First-principles data

Formula  Symmetry  System  Theory  Remark  Result
magnesium tin nitride (MgSnN2)  Pna21  (100)-oriented surface, 11.8 Å thin film  DFT-PBEsol  -  electron affinity (EA) 4.5 eV
Pb8SSe7  Pmmm  Va_Pb[0] center (site 4 of 4), 32-atom supercell, referenced to the pure elements  SevenNet-l3i5 (machine-learned potential)  -  defect formation energy 1.5 eV
MgYPt2 intermetallic  -  film with its surfaces parallel to the (110) planes, approximately 7 Å thick  optB86b-vdW  doubtful  DOS within ~0.2 eV of E_F 0.300 states/eV per atom
strontium thallium tin chloride (SrTl2SnCl6)  R3  Pb_Tl center (site 2 of 2), 1 out of 8  DFT-PBEsol  -  total magnetization of the cell 1 μB; largest local magnetic moment (spin contribution) 0.254 μB
InSb-I  -  N_Sb center, 1 out of 16  DFT (r2SCAN)  -  calculated energy of the lowest unoccupied state relative to the highest occupied state 0.000 eV
Y2Cu2In intermetallic  C2/m  -  DFT (r2SCAN)  -  a-axis length 4.197 Å; unit-cell parameter b 13.97 Å; lattice constant c 3.644 Å; D_calc 6.522 g/cm³; avg. NN distance r_NN 2.737 Å; mean bond length at the In site for 2-fold coordination 2.819 Å
Zr2HF  P-4m2  -  DFT-PBEsol  doubtful: the cell and its end members may not have kept one structure  formation energy referenced to the P42/mmc phases of ZrH and ZrF -49.35 meV per atom
calcium thallium oxide (CaTl2O4)  Cmcm  In_Tl center, 1 out of 12  r²SCAN+rVV10  -  substitution energy E_sub -2.6 eV
Fe6Ge2P  P-62m  -  hybrid DFT (HSE06)  -  DOS within ~0.2 eV of E_F 0.264 states/eV per atom; spin polarization near the Fermi level 0.47 %; largest local magnetic moment (spin contribution) 2.988 μB
Sr4Mg3Ag intermetallic  -  film with its surfaces parallel to the (110) planes, film thickness ~11 Å, plane indexed on the ordered lattice  hybrid DFT (HSE06)  -  DOS within ~0.2 eV of E_F 0.815 states/eV per atom
CoNiCuAl intermetallic  F-43m  Ga_Al center, 1 out of 8  DFT-PBEsol  -  substitution energy E_sub 0.4 eV
Hf5CuPb3  P63/mcm  Ta substituting for Hf (8-fold site), 10% Ta  DFT (r2SCAN)  -  a-axis length 8.633 Å; lattice constant c 5.814 Å; average bond length at the dopant site (8 nearest neighbors) 2.998 Å; volumetric strain based on volume per atom -1.345 %
CoPS  Pmn21  (110) surface, 13.3 Å film  MACE-MPA-0 (machine-learned potential)  -  γ_surf 0.8 J/m2
yttrium gallium iodide (YGaI4)  C2/m  -  DFT (r2SCAN)  doubtful  m_e* 0.90 m_e
Pd8InGa2 intermetallic  Immm  (001)-oriented surface, 12.1 Å thin film  HSEsol  -  DOS within ~0.2 eV of E_F 0.232 states/eV per atom
Ta12OsRu3 intermetallic  I4/mmm  -  DFT (r2SCAN)  -  cell volume per atom 17 A^3/atom
platinum germanide (Pt7Ge)  Fm-3m  -  r²SCAN+rVV10  -  DOS within ~0.4 eV of E_F 0.905 states/eV per atom
lead tin telluride (PbSn5Te6)  C2/m  (010)-oriented surface, 13.4 Å thin film  HSEsol  -  calculated lowest direct bandgap 0.816 eV
AlB2-type YB2  P6/mmm  W substituting for Y, 1 in 18  TM  doubtful: it includes the strain energy of another functional's geometry  substitution energy E_sub 0.3 eV
Sc2Si3Ge3  C2/m  -  DFT-PBEsol  -  bulk modulus K 95 GPa
beta-BiFeO3  -  -  DFT-PBEsol  not the ground state; doubtful  ΔE_f -1.2 eV atom⁻¹
ZrSnTe4  Imma  neutral Sn-on-Te antisite (next to 1 Sn and 2 Zr), 24-atom cell  DFT-PBEsol  -  DOS within ~0.4 eV of E_F 0.462 states/eV per atom
WPt2 intermetallic  Cmcm  (001)-oriented surface, 11.3 Å thin film  HSE03  -  calculated energy gap 0.0 eV
Ag2ZnSiO4  Pc  As substituting for Zn, 1 in 4  r²SCAN+SOC  doubtful: it includes the strain energy of another functional's geometry  substitution energy E_sub 2.9 eV
NbMo4Cr intermetallic  P4/mmm  (110)-oriented surface, 8.8 Å thin film  DFT (r2SCAN)  -  avg. NN distance r_NN 2.589 Å; separation of the film's two opposite outermost atomic planes 6.810 Å; closest atom–atom distance 2.430 Å
Pt4Pd4Bi intermetallic  I4/mmm  (100)-oriented surface, 4.2 Å thin film  hybrid DFT (HSE06)  -  vacuum work function 4.9 eV
Sc2PbZrO6  R3  -  hybrid DFT (HSE06)  -  calculated largest energy gap near the Fermi level 4.353 eV; calculated energy of the lowest unoccupied state relative to the highest occupied state 4.353 eV
Zr5Ga3 intermetallic  -  film with its surfaces parallel to the (101) planes, approximately 7 Å thick  N12  -  vacuum work function 3.4 eV
lanthanum rhodium silicide (LaRh2Si2)  I4/mmm  -  hybrid DFT (HSE06)  doubtful: it includes the strain energy of another functional's geometry  ΔE_f -1.3 eV atom⁻¹
V2AlC MAX phase  -  Br_C center, 1 out of 8  DFT (r2SCAN)  -  a-axis length 2.920 Å; lattice constant c 13.42 Å; average bond length at the dopant site (6 nearest neighbors) 2.345 Å; volumetric strain based on volume per atom 4.782 %
Sn3Ge2S5Se5  Cm  -  PBEsol+D3(BJ)  -  calculated lowest direct bandgap 0.446 eV
Ba2Pt2Al intermetallic  R-3m  (11-20)-oriented surface, 4.4 Å thin film  PET-MAD-S 1.6 (machine-learned potential)  -  γ_surf 0.7 J/m2